Sn4AsBr5 in C2/m by HSE06 → calculated band gap 0.89 eV
In7As5Sb2 in I-4m2 by HSE06 → calculated band gap 0.15 eV
KGaGeS4 in I-4, on the lattice of KGaSnS4 by DD-RSH-CAM → calculated band gap 4.62 eV
SrO2 in Immm, +1% uniaxial strain along [100] by r2SCAN → calculated band gap 2.62 eV